{"compound": "Zr3Ga5", "space_group": "Cmcm", "method": "r2SCAN", "imaginary part of the dielectric constant due to interband transitions at 0.5 eV": 43, "imaginary part of the dielectric constant due to interband transitions at 0.75 eV": 36, "imaginary part of the dielectric constant due to interband transitions at 1 eV": 32, "imaginary part of the dielectric constant due to interband transitions at 1.25 eV": 28, "imaginary part of the dielectric constant due to interband transitions at 1.5 eV": 24, "imaginary part of the dielectric constant due to interband transitions at 2 eV": 19}